Simulation summary

DFT (r2SCAN) predicts that the neutral Ho vacancy in LaHo3S6 [P2_1/m] (in the holmium-rich limit, 2e position at fractional coordinates 0.45, 0.25, 0.33) has a formation energy of 8.79 eV.
DFT (r2SCAN) predicts that a neutral Ti vacancy in rutile TiO2 [P42/mnm] (Ti-rich) has a formation energy of 14.01 eV.
DFT (r2SCAN) predicts that the neutral O vacancy in BaCu(CO3)F2 [Pbcm] (Wyck. 4d, frac. coords [0.12, 0.8, 0.25], O-rich regime) has a formation energy of 3.80 eV.
DFT (r2SCAN) gives a neutral Ni vacancy in Ni13In9 [C2/m] (site 8j at 0.19 0.26 0.16, Ni-rich) a formation energy of -0.09 eV.
r²SCAN+U gives the neutral P vacancy in SrNiP2O7 [P2_1/c] (in the phosphorus-rich limit, 4e position at fractional coordinates 0.33, 0.2, 0.02) a formation energy of 11.81 eV.
DFT (r2SCAN) gives the neutral Cd vacancy in Hg2CdZnS4 [I-42m] (Cd-rich growth conditions) a formation energy of 3.58 eV.
DFT (r2SCAN) gives a neutral In vacancy in YbIn3 [Pm-3m] (In-rich) a formation energy of 1.15 eV.
r²SCAN+U+rVV10 gives the neutral Cl vacancy in Rb3Mn2Cl7 [I4/mmm] (8g site at (0, 0.5, 0.09), under Cl-rich conditions) a formation energy of 4.49 eV.
DFT (r2SCAN) predicts that the neutral Ga vacancy in AgZn2GaSe4 [I-42m] (Ga-rich growth conditions) has a formation energy of 4.00 eV.
r²SCAN+rVV10 gives a neutral Ag vacancy in Ba4Ag4Si2Te9 [Pbam] (site 4g at 0.23 0.12 0, Ag-rich) a formation energy of 0.05 eV.
r²SCAN+rVV10 gives the neutral N vacancy in C14H28Co3N6O20P4 [P-1] (N-rich chemical potentials, position 2i, (x, y, z) = (0.04, 0.42, 0.65)) a formation energy of 2.18 eV.
r²SCAN+U gives the neutral Ba vacancy in BaCo2(AsO4)2 [R-3] (Ba-rich growth conditions) a formation energy of 9.93 eV.
DFT (r2SCAN) gives the neutral As vacancy in Ga4AsP3 [P-43m] (As-rich growth conditions) a formation energy of 3.90 eV.
r²SCAN+U predicts that the neutral O vacancy in purpurite (MnPO4) (Wyckoff 8d, x = 0.17, y = 0.55, z = 0.25, oxygen-rich growth) has a formation energy of 3.00 eV.
DFT (r2SCAN) predicts that the neutral Nb vacancy in Nb2(PO4)3 [C2/c] (Nb-rich growth conditions) has a formation energy of 6.97 eV.
DFT (r2SCAN) predicts that the neutral N vacancy in Ba3Al2N4 [Pnna] (in the nitrogen-rich limit, 8e position at fractional coordinates 0.04, 0.1, 0.67) has a formation energy of 3.41 eV.
r²SCAN+U predicts that the neutral Na vacancy in γ-NaFeO2 (Na-rich growth conditions) has a formation energy of 4.18 eV.
DFT (r2SCAN) predicts that the neutral Ba vacancy in Ba3CaRu2O9 [P-3m1] (under Ba-rich growth conditions, lattice site 2d (1/3, 2/3, 0.33)) has a formation energy of 8.36 eV.
DFT (r2SCAN) predicts that a neutral Cu vacancy in chalcopyrite CuGaSe2 [I-42d] (Cu-rich) has a formation energy of 0.19 eV.
DFT (r2SCAN) predicts that the neutral O vacancy in Y2MoO6 [C2/c] (Wyckoff position 8f (0.07, 0.24, 0.58), in the O-rich limit) has a formation energy of 4.59 eV.
DFT (r2SCAN) gives the neutral In vacancy in InGaO3 II (In-rich growth conditions) a formation energy of 9.70 eV.
DFT (r2SCAN) gives the neutral Al vacancy in CaAl2C2 [P-3m1] (Al-rich growth conditions) a formation energy of 5.21 eV.
DFT (r2SCAN) gives the neutral Mg vacancy in MgB7 [Imma] (in the magnesium-rich limit, 4e position at fractional coordinates 0, 0.25, 0.63) a formation energy of 2.34 eV.
DFT (r2SCAN) gives the neutral Lu vacancy in Lu4Hf3O12 [P-1] (Lu-rich chemical potentials, position 2i, (x, y, z) = (0.31, 0.13, 0.61)) a formation energy of 14.03 eV.
DFT (r2SCAN) predicts that the neutral Ag vacancy in Ag2HgGeS4 [I-42m] (Ag-rich growth conditions) has a formation energy of 0.76 eV.
r²SCAN+U gives the neutral O vacancy in BiMnVO5 [P-1] (O-rich chemical potentials, position 2i, (x, y, z) = (0.26, 1.0, 0.05)) a formation energy of 4.00 eV.
DFT (r2SCAN) gives a neutral Be vacancy in BeTe [F-43m] (Be-rich) a formation energy of 2.52 eV.
DFT (r2SCAN) gives the neutral Sn vacancy in ZnIn2SnP4 [I-42m] (Sn-rich growth conditions) (remark: ends as P on Sn's site beside a vacancy of P) a formation energy of 2.46 eV.
DFT (r2SCAN) gives a neutral Zn vacancy in ZnS [P3m1] (site 1a at 0 0 0.5, Zn-rich) a formation energy of 4.66 eV.
DFT (r2SCAN) predicts that the neutral Ni vacancy in cubic antiperovskite MgNi3C (Ni-rich growth conditions) has a formation energy of 0.73 eV.
DFT (r2SCAN) predicts that the neutral Ti vacancy in Ti2Co2In [Cmmm] (Ti-rich growth conditions) (remark: ends as Co on Ti's site beside a vacancy of Co) has a formation energy of 2.93 eV.
DFT (r2SCAN) gives the neutral Zn vacancy in Mg14CdZnO16 [P4/mmm] (Zn-rich growth conditions) a formation energy of 4.33 eV.